First-principles data

## Mg2NH (space group #166)
GGA-PBEsol results
formation energy from the elements: -0.6 eV atom⁻¹

## Hg3Sb2Br2 (space group P-1)
HSE06+D3(BJ) results
formation energy from the elements: -0.3 eV atom⁻¹

## BiAs3S2Te4 (space group R3m)
HSE06+D3(BJ) results
formation energy from the elements: -0.1 eV atom⁻¹

## lithium lead selenide (Li2Pb2Se3) (space group #12)
GGA-PBEsol results
formation energy from the elements: -0.8 eV atom⁻¹

## ordered Hg0.75Zn0.25Se0.5Te0.5 (space group #160)
r2SCAN+D4 results
formation energy from the elements: -0.3 eV atom⁻¹

## HfWSi (space group Fmmm)
r2SCAN+SOC results
formation energy from the elements: -0.4 eV atom⁻¹

## Ti2Se (space group P63/mmc)
optB88-vdW results
formation energy from the elements: -0.7 eV atom⁻¹

## ordered W0.75Mo0.25 (space group #129)
MACE-MPA-0 (machine-learned potential) results
formation energy from the elements: 0.0 eV atom⁻¹

## W-Co-Al-Cu compound W2Co6Al3Cu (space group #107)
HSE results
formation energy from the elements: 0.1 eV atom⁻¹

## PbCdSSe (space group C2/m)
SevenNet-0 (machine-learned potential) results
formation energy from the elements: -0.5 eV atom⁻¹

## SrN (strontium mononitride) (space group #12)
HSE results
formation energy from the elements: -0.4 eV atom⁻¹

## ordered Mg0.8Cd0.2S (space group #119)
DFT-LDA results
formation energy from the elements: -1.3 eV atom⁻¹

## Zr-Zn-Cu compound ZrZnCu (space group #187)
DFT-LDA results
formation energy from the elements: -0.3 eV atom⁻¹

## Y-Mo-Ru compound Y3MoRu4 (space group #123)
TM results
formation energy from the elements: -0.1 eV atom⁻¹

## Sr-Mg-Pt-Al compound SrMgPt2Al (space group #119)
HSE results
formation energy from the elements: -1.0 eV atom⁻¹

## ordered Ta0.5Nb0.5Cr2 (space group #216)
HSE results
formation energy from the elements: 0.6 eV atom⁻¹

## Ca2TlIO6 (space group #146)
HSE results
remark: doubtful: it includes the strain energy of another functional's geometry
formation energy from the elements: -1.6 eV atom⁻¹

## lutetium copper oxide (LuCuO2) (space group #166)
GGA-PBEsol results
formation energy from the elements: -2.4 eV atom⁻¹

## platinum manganese selenide (PtMnSe4) (space group #10)
r2SCAN+rVV10 results
remark: not the ground state
formation energy from the elements: -0.5 eV atom⁻¹

## Ti-Ru-Al compound TiRu3Al2 (space group #65)
PET-OMat-S (machine-learned potential) results
formation energy from the elements: -0.7 eV atom⁻¹

## GaB2AlN3As (space group Pm)
r²SCAN results
formation energy from the elements: -0.5 eV atom⁻¹

## strontium niobium oxide (Sr2NbO4) (space group #139)
GGA-PBEsol results
formation energy from the elements: -2.9 eV atom⁻¹

## Hf-Nb-Zn compound HfNbZn2 (space group #225)
GGA-PBEsol results
formation energy from the elements: 0.0 eV atom⁻¹

## ordered Ge0.75Si0.25 (space group #160)
GGA-PBEsol results
formation energy from the elements: 0.0 eV atom⁻¹